Simulation summary

At the HSE06 level, a (100)-oriented HfZrBi surface in I4mm, #107 (11.2 Å film) (remark: doubtful: it includes the strain energy of another functional's geometry) shows a surface energy of 1.6 J/m².

At the r2SCAN+SOC level, a (110)-oriented V$_5$WRu$_4$ surface in P4/mmm, #123 (8.5 Å film) (remark: doubtful: it includes the strain energy of another functional's geometry) shows a surface energy of 2.7 J/m².

At the MACE-MPA-0 (machine-learned potential) level, a (100)-oriented MnCo$_3$ surface in I4/mmm, #139 (3.5 Å film) shows a surface energy of 2.2 J/m².

According to PET-OMat-S (machine-learned potential), a (0001)-oriented Nb$_2$Co$_3$Zn$_2$ surface in R-3m, #166 (19.0 Å film) has a surface energy of 1.0 J/m².

According to r2SCAN+D3(BJ)-ATM, a (010)-oriented Ba$_2$SrWO$_6$ surface in C2/m, #12 (12.0 Å film) has a surface energy of 1.1 J/m².

At the PBEsol level, the (11-20) surface of NiTeS2 in R-3m (6.8 Å film) shows a surface energy of 0.5 J/m².

At the r2SCAN+SOC level, a (100)-oriented Zr$_2$AlSi$_2$ surface in Immm, #71 (5.8 Å film) (remark: doubtful: it includes the strain energy of another functional's geometry) shows a surface energy of 1.9 J/m².

According to MACE-MPA-0 (machine-learned potential), a (001)-oriented ScGa$_2$AlO$_6$ surface in C2/c, #15 (5.2 Å film) has a surface energy of 1.0 J/m².

According to vdW-DF3-opt1, a (110)-oriented ordered Hg$_{0.5}$Zn$_{0.5}$O surface in I-42d, #122 (5.3 Å film) (remark: doubtful: it includes the strain energy of another functional's geometry) has a surface energy of 0.6 J/m².

At the r2SCAN level, a (100)-oriented Mg$_3$Hf$_2$TaN$_6$ surface in C2/m, #12 (19.9 Å film) shows a surface energy of 1.3 J/m².

At the SevenNet-l3i5 (machine-learned potential) level, a (001)-oriented Ru$_6$Al$_5$P surface in Immm, #71 (18.8 Å film) shows a surface energy of 2.3 J/m².

According to optPBE-vdW, a (001)-oriented TaW$_2$Mo$_8$ surface in C2/m, #12 (17.8 Å film) (remark: doubtful: it includes the strain energy of another functional's geometry) has a surface energy of 3.3 J/m².

At the vdW-DF level, a (100)-oriented TiTa$_2$W$_2$Mo$_4$ surface in C2/m, #12 (12.8 Å film) (remark: doubtful: it includes the strain energy of another functional's geometry) shows a surface energy of 3.0 J/m².

At the r2SCAN level, the (100) surface of SrInP in Pnma (7.4 Å film) shows a surface energy of 0.8 J/m².

According to PET-OMat-S (machine-learned potential), a (10-10)-oriented Sc$_2$RhGa$_3$ surface in P6$_3$/mmc, #194 (13.6 Å film) has a surface energy of 1.1 J/m².

According to rMS-RPBEl, a (001)-oriented ZrNbSn surface in I4/mmm, #139 (15.4 Å film) (remark: doubtful: it includes the strain energy of another functional's geometry) has a surface energy of 1.3 J/m².

At the TM level, a (311)-oriented Ag surface (4.9 Å film) (remark: doubtful: it includes the strain energy of another functional's geometry) shows a surface energy of 1.4 J/m². In the lab, Ag (Fm-3m) shows a mean surface energy of 1.1 J/m².

According to HSE06, a (110)-oriented Sc$_4$Rh$_3$Cu surface in P4/mmm, #123 (6.7 Å film) (remark: doubtful: it includes the strain energy of another functional's geometry) has a surface energy of 1.6 J/m².

At the vdW-DF-C09 level, the (001) surface of Ti3MoRh in Cmcm (4.4 Å film) (remark: doubtful: it includes the strain energy of another functional's geometry) shows a surface energy of 2.6 J/m².

According to MS1, a (10-10)-oriented AgCrTe$_2$ surface in R-3m, #166 (5.7 Å film) (remark: doubtful: it includes the strain energy of another functional's geometry) has a surface energy of 0.5 J/m².

At the LDA level, a (001)-oriented MnCo$_4$Ge$_6$ surface in I-42m, #121 (12.8 Å film) (remark: doubtful: it includes the strain energy of another functional's geometry) shows a surface energy of 1.8 J/m².

At the r2SCAN level, a (001)-oriented Sc$_2$Zr$_2$N$_3$ surface in C2/m, #12 (10.9 Å film) shows a surface energy of 2.1 J/m².

At the PET-MAD-S 1.6 (machine-learned potential) level, a (010)-oriented LuBiO$_4$ surface in P2/c, #13 (10.8 Å film) (remark: doubtful: the cells may differ in a second way, such as a distortion that only some of them made, so their differences needn't come from the stated change) shows a surface energy of 1.2 J/m².

At the HSEsol level, a (0001)-oriented Co$_3$PtNi$_3$ surface in P6$_3$/m, #176 (6.1 Å film) (remark: doubtful: it includes the strain energy of another functional's geometry) shows a surface energy of 1.7 J/m².